PBEsol on HSE06 geometries gives a pair made of a barium dopant on a hafnium site and a missing oxygen atom in monoclinic HfO2 (charge +1, spin 1/2, on the O site with 3 Hf at a mean 2.08 Å, about C1 symmetry, nucleus: Hf with 7 O at 2.05 to 2.19 Å, 2.07 Å from the atom with the most spin) (remark: this charge is never the stable one) a site spin magnetisation (Voronoi-cell integration) of -0.014 electrons.